DFT results

| crystal | symmetry | case | theory | remark | result |
|---|---|---|---|---|---|
| MgMoIr2 | P4/mmm | - | DFT-PBEsol | without LO-TO splitting | highest optical phonon frequency at Γ 307 1/cm |
| trigonal LiInP | P-3m1, no. 164 | - | DFT-PBEsol | - | Debye temperature ΘD from the average sound velocity 342.2 K |
| AgCu2AuSn2 | I4mm | - | DFT-HSE06 | - | lowest Γ-point phonon frequency excluding acoustic modes (imaginary reported as negative) 54.22 1/cm |
| tetragonal CuCd₂InS₄ | I-42m, no. 121 | - | SevenNet-0 (machine-learned potential) | - | lowest Γ-point phonon frequency excluding acoustic modes (imaginary reported as negative) 56.85 1/cm |
| tetragonal Ti₄IrAg | P4/mmm, no. 123 | at 2 GPa | DFT-r2SCAN | - | ΔV/V -1.325 % |
| hexagonal Li₃Ru | P6₃/mmc, no. 194 | - | SOGGA | - | formation enthalpy 0.5 eV/atom |
| NiTi | P21/m | +1% uniaxial strain along [100] | DFT-PBEsol | - | density of states within about 0.2 eV of the Fermi energy 0.698 states/eV per atom; mean Fermi velocity ⟨vF⟩ 2.129 10⁵ m/s; strain energy 0.636 meV atom⁻¹; longitudinal stress in uniaxial tension (+) or compression (−) 1.113 GPa |
| rhombohedral MoPd₃ | R-3m, no. 166 | applied [1-100]–[11-20] shear of +6.75% | SevenNet-l3i5 (machine-learned potential) | without LO-TO splitting | highest optical phonon frequency at Γ 224 1/cm |
| orthorhombic Cs₂Rb₃AgO₂Te | Pmm2, no. 25 | - | DFT-PBEsol | - | polycrystalline shear wave velocity 1.443 km/s; Debye temperature ΘD from the average sound velocity 146.9 K |
| monoclinic InAl₂As₂Sb | Pm, no. 6 | fixed GaAl₂As₂Sb cell | DFT-PBEsol | without LO-TO splitting | highest optical phonon frequency at Γ 382 1/cm |
| tetragonal BaMgSnSe₄ | P4/nbm, no. 125 | - | DFT-PBEsol | - | formation enthalpy -1.1 eV/atom |
| TiPtS2Se2 | P-3m1 | - | rVV10 | - | formation enthalpy -0.8 eV/atom |
| tetragonal Ni₃ZnAl₂ | P4/mmm, no. 123 | - | r²SCAN+rVV10 | - | density of states within about 0.2 eV of the Fermi energy 0.462 states/eV per atom |
| rhombohedral CdZn₆Se₇ | R3m, no. 160 | - | DFT-r2SCAN | - | elastic stiffness constant C33 116.8 GPa; elastic stiffness constant C44 22.74 GPa; Poisson's ratio (Hill) 0.313; aggregate compressional wave velocity VP 4.293 km/s; polycrystalline shear wave velocity 2.240 km/s; Debye temperature ΘD from the average sound velocity 260.4 K |
| orthorhombic BaSeS | Cmcm, no. 63 | - | r²SCAN+D3(BJ) | - | atomic volume 30 Å3/atom |
| hexagonal Zr₄AuGaN₂ | P-6m2, no. 187 | - | MACE-MPA-0 (machine-learned potential) | without LO-TO splitting | highest optical phonon frequency at Γ 409 1/cm |
| orthorhombic Sr₂Ag | Pnnm, no. 58 | at 2 GPa | DFT-PBEsol | - | atomic volume 38 Å3/atom |
| rhombohedral LaLuP₂ | R-3m, no. 166 | - | LAK | - | density of states within about 0.2 eV of the Fermi energy 0.035 states/eV per atom |
| MgCd2S3 | Immm | - | PET-OMAD-S (machine-learned potential) | - | atomic volume 19 Å3/atom |
| hexagonal CsScTe₂ | P6₃/mmc, no. 194 | - | DFT-HSE06 | - | CBM effective mass 0.52 mₑ |
| YCuP2 | I-4m2 | - | DFT-HSE06 | - | lowest Γ-point phonon frequency excluding acoustic modes (imaginary reported as negative) -87.58 1/cm |
| trigonal KNaZn₂P₂ | P-3m1, no. 164 | - | DFT-PBEsol | doubtful | low-frequency dielectric constant 13 |
| monoclinic Al₄NP₃ | Cm, no. 8 | - | SOGGA | - | bulk elastic modulus 102 GPa |
| YScCu6 | P4/mmm | - | DFT-HSE06 | - | density of states within about 0.2 eV of the Fermi energy 0.426 states/eV per atom; Hill shear modulus 6.57 GPa; Young's modulus (Voigt–Reuss–Hill average) 19.24 GPa; elastic stiffness constant C11 115.0 GPa; elastic stiffness constant C12 61.14 GPa; elastic stiffness constant C13 89.32 GPa |
| AgSeO3 | P21/m | +4.5% biaxial strain in the (001) plane, other dimensions held | AM05 | - | calculated electronic band gap 0.8 eV |
| TaWCN | P-6m2 | - | MS1 | - | density of states within about 0.2 eV of the Fermi energy 0.162 states/eV per atom |
| orthorhombic ordered Sn₀.₂₅Si₀.₇₅O₂ | Immm, no. 71 | fixed SnGe₃O₈ cell | DD-RSH-CAM+SOC | - | calculated electronic band gap 5.5 eV |
| Na3HF2 | Immm | - | HLE16 | - | relative permittivity εr (electronic contribution, averaged over directions) 1.832; n∞ (orientational average) 1.354 |
| hexagonal ZrNbAl | P6₃/mmc, no. 194 | - | DFT-r2SCAN | - | atomic volume 19 Å3/atom |
| monoclinic NaZnSO₄F | C2/c, no. 15 | - | SevenNet-l3i5 (machine-learned potential) | - | lowest Γ-point phonon frequency excluding acoustic modes (imaginary reported as negative) 23.53 1/cm |
| rhombohedral Ti₂Co₃Al | R-3m, no. 166 | - | PET-OMat-S (machine-learned potential) | - | lowest Γ-point phonon frequency excluding acoustic modes (imaginary reported as negative) 73.10 1/cm |
| MgZn4SeTe4 | Imm2 | +1.2% uniaxial strain along [001] | DFT-HSE06 | - | calculated minimum vertical band gap 2.214 eV |